Task: estimate the GGA-PBEsol result for a neutral S vacancy ($\mathrm{V_{S}}$) in Mn3 S2 Sn2 [R$\bar{3}$m] (28-atom supercell, referenced to the pure elements).
Answer: formation enthalpy 3.19 eV

Task: estimate the SevenNet-0 (machine-learned potential) result for Cs2BrClF12 [R-3].
Answer: E$_{form}$ -1.38 eV per atom

Task: estimate the GGA-PBEsol result for In substituting for Ni in perovskite KNiF3 [Pm-3m] (1 in 6).
Answer: substitution energy E$_{sub}$ -0.85 eV

Task: estimate the r²SCAN result for a Bi2 Mg1 Zr6(10$\bar{1}$0) slab [P$\bar{6}$2m] (20.2 Å thick film).
Answer: density of states N(E) averaged over approximately E$_F$ ± 0.2 eV 0.830 states/eV per atom

Task: estimate the r²SCAN result for Ta2Nb2AsP7 [P1].
Answer: mean atomic volume 16.3 Å^3/atom

Task: estimate the r2SCAN+rVV10 result for S3 Se2 Te1 Zr3 [P3m1] (remark: doubtful).
Answer: density of states N(E) averaged over approximately E$_F$ ± 0.4 eV 0.208 states/eV per atom

Task: estimate the GGA-PBEsol result for a substitutional Na impurity at the Ti site ($\mathrm{Na_{Ti}}$) in geikielite (MgTiO$_3$) [R$\bar{3}$] (on 1 of 8 sublattice sites).
Answer: substitution energy E$_{sub}$ 11.17 eV

Task: estimate the HLE16 result for a La1 Ni1 S3 Sc1(010) slab [P2$_1$/m] (9.3 Å thick film).
Answer: ionisation energy 5.39 eV

Task: estimate the HSE result for a Br1 Cu1 O2 Sr2(11$\bar{2}$0) slab [R$\bar{3}$m] (6.0 Å thick film).
Answer: computed lowest direct bandgap 2.747 eV

Q: What does GGA-PBEsol give for the (110) surface of MnCoO4 [Imma] (8.0 Å film)?
A: The total magnetic moment per atom is 0.33 μB per atom.

Q: What does r²SCAN give for an Al1 Mg1 Ni2(110) slab [Fm$\bar{3}$m] (4.1 Å thick film)?
A: The avg. NN distance r$_{NN}$ is 2.466 angstrom, the z$_{max}$ − z$_{min}$ of the slab's atomic positions is 2.952 angstrom and the shortest nearest-neighbor distance is 2.435 angstrom.

Task: estimate the GGA-PBEsol result for D022 TaAl3 [I4/mmm].
Answer: density of states N(E) averaged over approximately E$_F$ ± 0.4 eV 0.184 states/eV per atom

Task: estimate the r²SCAN result for a neutral Ti vacancy ($\mathrm{V_{Ti}}$) (site 2 of 2) in Cr3 Hf1 N6 Ti2 [P3m1] (48 atoms per supercell).
Answer: average outward relaxation of the first-neighbor shell around the defect 0.081 angstrom and maximum host-atom displacement Δr$_{max}$ 0.121 angstrom

Task: estimate the HSE result for an Ag5 Bi1 Te6(010) slab [C2/m] (6.2 Å thick film) (remark: doubtful: it includes the strain energy of another functional's geometry).
Answer: surface energy 0.36 J/m2

Task: estimate the r2SCAN+rVV10 result for a free-standing 2D crystal of Re1 S2 Se2 W1 [Cm] (1-layer-thick film) (remark: doubtful: it includes the strain energy of another functional's geometry).
Answer: E$_{form}$ -0.46 eV per atom

Task: estimate the r2SCAN+SOC result for a neutral Au vacancy ($\mathrm{V_{Au}}$) (next to 3 Au and 11 Nb) in Au3 Nb13 [Amm2] (32 atoms per supercell).
Answer: density of states N(E) averaged over approximately E$_F$ ± 0.4 eV 0.875 states/eV per atom

Q: What does GGA-PBEsol give for ordered La$_2$Hf$_{0.5}$Zr$_{0.5}$RuAs$_2$O$_2$ [I$\bar{4}$2m]?
A: The density of states N(E) averaged over approximately E$_F$ ± 0.4 eV is 0.275 states/eV per atom and the mixing energy relative to La$_2$ZrRuAs$_2$O$_2$ and La$_2$HfRuAs$_2$O$_2$ in the P$\bar{4}$m2 structure is -0.095 meV per atom.

Q: What does DFT-LDA give for a neutral Cd vacancy ($\mathrm{V_{Cd}}$) (site 1 of 3) in Cd3 Pb1 S4 [Pm] (32 atoms per supercell)?
A: The net magnetic moment of the simulation cell (spin only) is 1.944 μ_B and the highest spin magnetic moment among all atomic sites is 0.602 μ_B.

Task: estimate the r²SCAN result for a neutral Pb-on-Ru antisite defect ($\mathrm{Pb_{Ru}}$) in O6 Pb1 Ru2 [P$\bar{3}$1m] (27-atom supercell, referenced to the pure elements) (remark: doubtful: the cells may be in different spin or electronic states, so their differences needn't come from the stated change).
Answer: formation enthalpy -0.17 eV

Q: What does HSE give for a B1 C3 K2 N3(010) slab [Fdd2] (6.6 Å thick film)?
A: The surface energy is 0.17 J/m2.

Q: What does MEAM (force field) give for Pd8Al [I4/mmm]?
A: The C44 is 66.07 GPa, the Hill-averaged Poisson ratio is 0.390, the polycrystalline longitudinal sound velocity is 4.722 km s⁻¹, the speed of sound (shear waves, polycrystal) is 2.008 km s⁻¹ and the Debye characteristic temperature from elastic data is 278.1 K.

Task: estimate the r²SCAN result for Ba1 Ga2 Ge2 [P$\bar{3}$m1].
Answer: density of states N(E) averaged over approximately E$_F$ ± 0.2 eV 0.175 states/eV per atom

Q: What does GGA-PBEsol give for Cd1 In2 P4 Sn1 [I$\bar{4}$2m]?
A: The C33 is 91.61 GPa, the C44 is 42.21 GPa, the highest Γ-point phonon frequency of the simulation cell is 336.2 1/cm, the Hill-averaged Poisson ratio is 0.295, the polycrystalline longitudinal sound velocity is 4.727 km s⁻¹ and the speed of sound (shear waves, polycrystal) is 2.549 km s⁻¹.

Q: What does HSE give for a substitutional As impurity at the Se site ($\mathrm{As_{Se}}$) (site 1 of 3) in Hg4 Se3 Te3 Zn2 [Pm] (on 1 of 6 sublattice sites)?
A: The computed largest spacing between adjacent energy levels near the Fermi level is 0.322 eV and the computed energy gap between occupied and unoccupied states is 0.000 eV.